DFT results

| Formula | Space group | System | Method | Remark | Result |
|---|---|---|---|---|---|
| trigonal SnGeSi₁₀ | No. 156 | substitutional As impurity at the Si site (As(Si)) (site 9 of 10), substituted fraction x = 1/40 | r²SCAN+SOC | - | substitution energy E_sub 0.53 eV |
| Co5Cu | Pm | - | DFT-PBEsol | doubtful: it relaxed to a cell whose proportions differ from the given one's by over 8% | calculated band-gap energy 0.00 eV |
| CaZrIr2Al | I-4m2 | (100) surface, 8.4 Å film | r²SCAN+SOC | doubtful: it includes the strain energy of another functional's geometry | E_surf 1.46 J/m² |
| cubic PtK₂ | No. 225 | substitutional Cs impurity at the K site (Cs(K)), substituted fraction x = 1/16 | DFT (LDA) | doubtful: it includes the strain energy of another functional's geometry | substitution energy E_sub -0.19 eV |
| Nb5Fe4Si4 | I4/m | neutral Nb-on-Fe antisite, 26-atom cell | DFT (r2SCAN) | - | average outward movement of the atoms coordinating the defect site 0.114 angstrom; largest host-atom relaxation distance 0.205 angstrom |
| monoclinic Bi₃SbS₃Te₃ | No. 8 | neutral interstitial Cu atom (Cuᵢ), supercell size: 30 atoms, reference: pure elements | r²SCAN+D3(BJ)-ATM | - | defect formation enthalpy ΔH_f 1.15 eV |
| hexagonal Sn₆Mn₆Zr | No. 191 | substitutional Cd impurity at the Sn site (Cd(Sn)) (site 2 of 3), substituted fraction x = 1/18 | DFT-PBEsol | - | cell parameter a 5.310 angstrom; lattice parameter c 8.855 angstrom; doped-site bond distance d_avg, averaged over the 6 nearest neighbours 2.748 angstrom; volumetric strain based on volume per atom -0.102 % |
| MgCu3Zn2 | P63/mmc | (10-10) surface, 3.6 Å film | DFT-PBEsol | doubtful | DOS near E_F (about ±0.2 eV) 0.316 states/eV per atom |